HSE06 with spin-orbit coupling gives H6O2TiF6 [P41212] a HSE06 lowest direct band gap minus fundamental band gap, both including spin–orbit coupling of 0.02 eV.

HSE06 with spin-orbit coupling predicts that Ca4SbAsO [I4mm] has a HSE06 lowest direct band gap minus fundamental band gap, both including spin–orbit coupling of 0.24 eV, a valley splitting Δv of the valence band edge at the HSE06 level of 0.000 meV, a proportion of Rashba-type spin texture at the CB edge calculated with HSE06 of 0.00 % and a Rashba character of the spin texture around the valence band maximum in HSE06 of 0.00 %.